Calculated properties

We ran DFT-r2SCAN on cesium hafnium fluoride (CsHfF$_{5}$) in No. 62 and found that its theoretical minimum direct energy gap is 7.76 eV.
When Cs$_{4}$MoO$_{6}$ in No. 5 is calculated with DFT-HSE06, the theoretical minimum direct energy gap is 2.53 eV.
We ran DFT-HSE06 on SrCeN2 in Pmm2 and found that its theoretical minimum direct energy gap is 0.65 eV.
When Tl2Ag3InTe4 in Pmn21 is calculated with DFT-HSE06, the theoretical minimum direct energy gap is 0.94 eV.